Compound; Space group; System; Theory; Electron affinity (EA) [eV]
InGaNSb; P3m1; (11-20) surface, 3.9 Å film; GGA-PBE; 3.45